[SevenNet-l3i5 (machine-learned potential)] In2Ga3AsSb4 (space group Imm2), (010) surface, 6.6 Å film: surface energy γ = 0.39 J/m²
[HISS] tetragonal Al2GaAsSb2 (space group No. 119), (100) facet, film thickness 6.4 Å: E_vac − E_CBM = 4.74 eV
[r2SCAN meta-GGA] trigonal InAg4Au (space group No. 156), (11-20) facet, film thickness 5.9 Å: work function φ = 4.32 eV
[HISS] orthorhombic Zr2BN (space group No. 63), (100) facet, film thickness 8.3 Å: near-Fermi-level density of states (DOS, window half-width ≈ 0.2 eV) = 0.311 states/eV per atom
[GAM] tetragonal Zn3Cu2Ta (space group No. 123), Zn_Ta (q = 0), cell size N_atoms = 24: near-Fermi-level density of states (DOS, window half-width ≈ 0.4 eV) = 0.380 states/eV per atom
[HSE06 hybrid DFT] Cu10In5B5As2S18 (space group P1), close pair (remark: doubtful: it includes the strain energy of another functional's geometry): energy of the pair relative to the two isolated defects = 0.137 eV
[HISS] orthorhombic Cu2GeS2Se (space group No. 44), (010) facet, film thickness 11.2 Å (remark: doubtful: it includes the strain energy of another functional's geometry): surface energy γ = 0.34 J/m²
[HSE06 hybrid DFT] orthorhombic AgAu5 (space group No. 65), (100) facet, film thickness 12.4 Å: near-Fermi-level density of states (DOS, window half-width ≈ 0.2 eV) = 0.223 states/eV per atom
[SG4] InCaF6, (001) surface slab, ca. 13 Å thick, outermost fluorine exchanged for bromine: near-Fermi-level density of states (DOS, window half-width ≈ 0.2 eV) = 1.970 states/eV per atom
[PET-OMAD-S (machine-learned potential)] tetragonal WNb (space group No. 129), (001) facet, film thickness 12.9 Å: surface energy γ = 2.81 J/m²
[HSE06 hybrid DFT] tetragonal ordered Ge0.2Si0.8 (space group No. 119), As_Si (site 4 of 5), 6.25% As-doped: calculated max. energy gap near EF = 0.766 eV, calculated ε(lowest unoccupied) − ε(highest occupied) = 0.000 eV [measured: Ge0.2Si0.8 (alloy, amorphous): optical gap = 1.62 eV (film, hydrogenated (a-Si1-xGex:H), glow discharge)]
[MACE-MPA-0 (machine-learned potential)] monoclinic Pb6MgS7 (space group No. 12): bulk elastic modulus = 43 GPa
[DFT-LDA] stishovite (SiO2) (space group No. 136), Zn_Si, sublattice concentration 1/8: energy of substitution = 8.06 eV
[r2SCAN meta-GGA] orthorhombic Al3Ni2Co6Rh (space group No. 69), Al_Co (q = 0) (next to 4 Al, 4 Co, 2 Ni and 2 Rh), cell size N_atoms = 36 (remark: doubtful: the cells may differ in a second way, such as a distortion that only some of them made, so their differences needn't come from the stated change): mean radial displacement of the defect's first coordination shell (positive outward) = 0.022 Å, largest displacement of a host atom = 0.297 Å
[DFT (PBEsol)] orthorhombic CuRu4Ta3 (space group No. 47), V_Cu (q = 0), vs. pure elements, 32 atoms/cell: formation energy = 1.88 eV
[r2SCAN meta-GGA] LaPdGaAl2, (100) film, about 9 Å thick ({100} on the underlying tetragonal axes): work function φ = 3.90 eV
[HSE06 hybrid DFT] MoP (space group I41md), (110) surface, 7.9 Å film: work function φ = 4.45 eV
[PET-OMAD-S (machine-learned potential)] trigonal ordered Ba0.5Sr0.5 (space group No. 164), (10-10) facet, film thickness 7.4 Å: surface energy γ = 0.26 J/m²
[r2SCAN meta-GGA] orthorhombic RhMg2Ca (space group No. 62), (010) facet, film thickness 11.7 Å: surface energy γ = 0.87 J/m²
[DFT (PBEsol)] hexagonal Zr6SiSb2 (space group No. 189): V/N = 21.1 Å³/atom
[r2SCAN+SOC] orthorhombic Ti2HfN (space group No. 65), (100) facet, film thickness 4.6 Å: surface energy γ = 2.06 J/m²
[DFT (PBEsol)] orthorhombic CoGeTe (space group No. 61), Ge_i (q = 0), vs. pure elements, 24 atoms/cell: formation energy = 3.47 eV
[HSE06 hybrid DFT] Ni3AgSn2Sb (space group Cm), (010) surface, 6.2 Å film: near-Fermi-level density of states (DOS, window half-width ≈ 0.2 eV) = 0.362 states/eV per atom
[DFT (PBEsol)] monoclinic Ga2IrSc (space group No. 11): near-Fermi-level density of states (DOS, window half-width ≈ 0.2 eV) = 0.586 states/eV per atom, GH = 34.73 GPa, Young's modulus E in the Hill approximation = 95.75 GPa, VRH Poisson's ratio = 0.378, isotropic aggregate VP = 4.318 km s⁻¹, polycrystalline shear wave velocity = 1.910 km s⁻¹
[WC] tetragonal PbCaBa (space group No. 129), (101) facet, film thickness 8.9 Å: E_vac − E_CBM = 3.50 eV
[r2SCAN+D3(BJ)] rhombohedral NiI3 (space group No. 148), freestanding sheet, 1-layer: spin polarisation in the vicinity of the Fermi level = 82.13 %, maximum spin magnetic moment on a single atom = 1.041 Bohr magnetons
[PET-OMAD-S (machine-learned potential)] orthorhombic ordered PbSe0.75Te0.25 (space group No. 44), Sb_Pb (site 2 of 3), sublattice concentration 1/16: energy of substitution = 0.91 eV
[DFT (PBEsol)] orthorhombic PdSrBa2 (space group No. 71), (010) facet, film thickness 9.1 Å: calculated band gap = 0.00 eV
[DFT (PBEsol)] In5Sn2Bi4 (space group P2/m): near-Fermi-level density of states (DOS, window half-width ≈ 0.4 eV) = 0.501 states/eV per atom
[r2SCAN+SOC] TaW2MoSi8 (space group C2/m), neutral Ta-on-W antisite, 36-atom cell, from the pure elements (remark: doubtful: it includes the strain energy of another functional's geometry): formation energy = -0.20 eV
[PET-OMat-S (machine-learned potential)] cubic Al4Rh4Ir4CdMg3 (space group No. 215): polycrystalline shear wave velocity = 2.902 km s⁻¹, Debye temperature from elastic constants = 394.9 K
[DFT (PBEsol)] orthorhombic In4PdSr (space group No. 63): near-Fermi-level density of states (DOS, window half-width ≈ 0.4 eV) = 0.384 states/eV per atom, GH = 27.15 GPa, Young's modulus E in the Hill approximation = 70.49 GPa, VRH Poisson's ratio = 0.298, isotropic aggregate VP = 3.537 km s⁻¹, polycrystalline shear wave velocity = 1.897 km s⁻¹